First-principles data

Crystal & Symmetry & System & Method & Remark & Length of the most stretched Ti–Ti bond at 14% compressive strain [Å] & Length of the most stretched Ti–Ti bond at 16% compressive strain [Å] & Length of the most stretched Ti–Ti bond at 18% compressive strain [Å] & Length of the most stretched Ti–Ti bond at 20% compressive strain [Å] & Length of the most stretched Ti–Ti bond at 22% compressive strain [Å] & Length of the most stretched Ti–Ti bond at 24% compressive strain [Å] \\
\hline
titanium monoaluminide & No. 123 & CuAu-type (L1_0), uniaxial-stress compression along [110] & r2SCAN & past the first instability in r2SCAN & 2.842 & 2.847 & 2.856 & 2.858 & 2.868 & 2.882 \\